First-principles data

Fr2KInCl6 (Fm-3m) / DFT-HSE06 / theoretical density: 3.943 g/cm3 / average nearest-neighbour interatomic distance: 2.857 Å / lattice parameter along the a axis: 11.10 Å / mean distance d_avg of the 6 nearest atoms from the In site: 2.525 Å
Hf8Ru3Pt (P4/mmm, #123) / DFT-r2SCAN / theoretical density: 14.29 g/cm3 / average nearest-neighbour interatomic distance: 2.815 Å / lattice parameter along the a axis: 3.263 Å / c: 21.02 Å / mean distance d_avg of the 8 nearest atoms from the Pt site: 2.849 Å
Pt7Cu (Fm-3m, #225), +1% equibiaxial strain in (001) / DFT-r2SCAN / theoretical density: 19.77 g/cm3 / average nearest-neighbour interatomic distance: 2.759 Å / d_min(Cu–first shell): 2.759 Å / longest Cu–neighbour distance in the first coordination sphere: 2.790 Å / lattice strain Δd/d_0 of the (001) planes: -1.270 %; vs expt.: unstrained Pt7Cu (kitagohaite, Ca7Ge type, Fm-3m): density = 19.958 g/cm³ (calculated from X-ray cell)
Ga5P2AsSb2 (Imm2, #44) / DFT-r2SCAN / theoretical density: 5.043 g/cm3 / average nearest-neighbour interatomic distance: 2.465 Å / lattice parameter along the a axis: 4.079 Å / lattice parameter b: 4.080 Å / c: 28.85 Å / mean distance d_avg of the 4 nearest atoms from the Ga site: 2.501 Å
PtCuO4 (I41md) / DFT-PBEsol / theoretical density: 8.767 g/cm3 / average nearest-neighbour interatomic distance: 1.920 Å / lattice parameter along the a axis: 6.268 Å / c: 6.222 Å / mean distance d_avg of the 6 nearest atoms from the Pt site: 1.957 Å
PbGeAs2 (P-4m2, #115) / DFT-PBEsol / theoretical density: 6.164 g/cm3 / average nearest-neighbour interatomic distance: 2.594 Å / lattice parameter along the a axis: 4.097 Å / c: 6.894 Å / mean distance d_avg of the 4 nearest atoms from the Pb site: 2.871 Å
NbCo6Mo (P4/mmm, #123) / DFT-PBEsol / theoretical density: 9.777 g/cm3 / average nearest-neighbour interatomic distance: 2.510 Å / lattice parameter along the a axis: 3.583 Å / c: 7.179 Å / mean distance d_avg of the 8 nearest atoms from the Co site: 2.521 Å
Ba4SnBr10 (I4/m, #87) / DFT-HSE06 / theoretical density: 4.383 g/cm3 / average nearest-neighbour interatomic distance: 3.250 Å / lattice parameter along the a axis: 12.06 Å / c: 7.637 Å / first-shell ⟨d⟩ at the Br site: 3.579 Å
Sc2CoPb (P4/mmm) / DFT-PBEsol / theoretical density: 7.658 g/cm3 / average nearest-neighbour interatomic distance: 2.805 Å / lattice parameter along the a axis: 3.153 Å / c: 7.764 Å / mean distance d_avg of the 14 nearest atoms from the Pb site: 3.319 Å
Ag2HgSnS2Se2 (Amm2, #38) / DFT-r2SCAN / theoretical density: 5.968 g/cm3 / average nearest-neighbour interatomic distance: 2.512 Å / lattice parameter along the a axis: 8.348 Å / lattice parameter b: 8.323 Å / c: 12.13 Å
Ba2AgLiTe2F2 (P-4m2, #115) / DFT-HSE06 / theoretical density: 5.673 g/cm3 / average nearest-neighbour interatomic distance: 2.761 Å / lattice parameter along the a axis: 4.521 Å / c: 9.778 Å / mean distance d_avg of the 4 nearest atoms from the Li site: 2.847 Å
TaNb5P6 (Amm2, #38) / DFT-r2SCAN / theoretical density: 7.209 g/cm3 / average nearest-neighbour interatomic distance: 2.539 Å / lattice parameter along the a axis: 6.643 Å / lattice parameter b: 3.329 Å / c: 17.32 Å / mean distance d_avg of the 6 nearest atoms from the P site: 2.541 Å
Ti2Ru5 (R-3m, #166) / DFT-r2SCAN / theoretical density: 9.908 g/cm3 / average nearest-neighbour interatomic distance: 2.583 Å / lattice parameter along the a axis: 2.819 Å / c: 43.92 Å / mean distance d_avg of the 12 nearest atoms from the Ti site: 2.704 Å
SnSi2O6 (C2) / DFT-PBEsol / theoretical density: 3.533 g/cm3 / average nearest-neighbour interatomic distance: 1.662 Å / lattice parameter along the a axis: 9.198 Å / lattice parameter b: 4.869 Å / c: 5.687 Å / β (conventional cell): 90.69 deg
La4Al3Cd (C2/m, #12) / DFT-r2SCAN / theoretical density: 5.722 g/cm3 / average nearest-neighbour interatomic distance: 3.029 Å / lattice parameter along the a axis: 7.923 Å / lattice parameter b: 9.458 Å / c: 5.801 Å / β (conventional cell): 90.17 deg
In8Se3 (R-3m, #166) / r2SCAN+rVV10 / theoretical density: 6.680 g/cm3 / average nearest-neighbour interatomic distance: 2.957 Å / lattice parameter along the a axis: 3.999 Å / c: 62.21 Å / first-shell ⟨d⟩ at the In site: 2.986 Å
Sb2AsBi (I-42d, #122) / DFT-r2SCAN / theoretical density: 7.894 g/cm3 / average nearest-neighbour interatomic distance: 3.000 Å / lattice parameter along the a axis: 8.404 Å / c: 6.283 Å / mean distance d_avg of the 4 nearest atoms from the Sb site: 3.058 Å
Cu2CdTiSeS3 (P1, #1) / DFT-r2SCAN / theoretical density: 4.598 g/cm3 / average nearest-neighbour interatomic distance: 2.334 Å / lattice parameter along the a axis: 5.497 Å / lattice parameter b: 5.539 Å / c: 6.716 Å / mean distance d_avg of the 4 nearest atoms from the Ti site: 2.330 Å
Ni2CuSn (Fm-3m, #225), uniaxial strain ε = +3% along [110] / DFT-r2SCAN / theoretical density: 9.581 g/cm3 / average nearest-neighbour interatomic distance: 2.562 Å / d_min(Sn–first shell): 2.564 Å / longest Sn–neighbour distance in the first coordination sphere: 2.572 Å / mean lateral strain ε_lat: -1.241 %
TaNbRu2Ir4 (Pmm2, #25) / DFT-r2SCAN / theoretical density: 17.50 g/cm3 / average nearest-neighbour interatomic distance: 2.745 Å / lattice parameter along the a axis: 3.894 Å / lattice parameter b: 3.897 Å / c: 7.783 Å / mean distance d_avg of the 12 nearest atoms from the Ir site: 2.755 Å
Ag2InAsS4 (Fmm2, #42) / DFT-r2SCAN / theoretical density: 4.754 g/cm3 / average nearest-neighbour interatomic distance: 2.427 Å
RbCuF6 (R-3, #148) / DFT-HSE06 / theoretical density: 3.394 g/cm3 / average nearest-neighbour interatomic distance: 1.917 Å / c: 7.515 Å
In2S2Te (R3m, #160) / rev-vdW-DF2 / theoretical density: 5.543 g/cm3 / average nearest-neighbour interatomic distance: 2.727 Å / lattice parameter along the a axis: 3.911 Å / c: 28.58 Å / mean distance d_avg of the 6 nearest atoms from the In site: 2.785 Å
K2TlInSb2 (Cm) / DFT-HSE06 / theoretical density: 4.727 g/cm3 / average nearest-neighbour interatomic distance: 3.099 Å / lattice parameter along the a axis: 11.75 Å / lattice parameter b: 4.704 Å / c: 8.277 Å / β (conventional cell): 100.2 deg